Calculated properties

| Compound | Functional | Remark | Result |
|---|---|---|---|
| I4/mcm Fe2B(001) on F-43m BeSe(100) | r²SCAN+rVV10 with HSE06 band edges | this method failed a lab check: a barrier's change between two metals on one substrate | ΦBn 2.05 eV; ΦBp 1.29 eV |
| Pm-3m ScPd3(110) on P6322 CaTa4O11(11-20) | r²SCAN+rVV10 with HSE06 band edges | this method failed a lab check: a barrier's change between two metals on one substrate | ΦBn 0.70 eV; ΦBp 4.25 eV |
| VFeSb(100) (F-43m) with a VRh3(100) (Pm-3m) overlayer | r²SCAN+rVV10 with HSE06 band edges | this method failed a lab check: a barrier's change between two metals on one substrate | ΦBn 0.69 eV; ΦBp 0.76 eV |
| interface between amorphous Be0.6Zr0.4O1.4 and GaN | r²SCAN with hybrid band edges | a learned potential made the glass; this method failed a lab check: barrier for electrons | electron injection barrier 1.963 eV |